First-principles data

crystal, space group, case, functional, remark, typical nearest-neighbour Cl–Cl separation [Å], typical separation of Cl from its nearest Ni neighbour [Å], typical separation of Cl from its nearest Al neighbour [Å], typical nearest-neighbour Ni–Ni separation [Å], typical separation of Ni from its nearest Al neighbour [Å], typical nearest-neighbour Al–Al separation [Å]
NiAl (nickel monoaluminide), "Pm3̄m, no. 221", "random substitution of nickel by chlorine, 11.8 per 100 lattice sites, or 24% of the Ni sites", DFT-PBEsol, "the lattice partly rebuilt itself on relaxing; a cell changed shape, which a film might not allow", 2.97, 2.37, 2.31, 2.68, 2.38, 2.71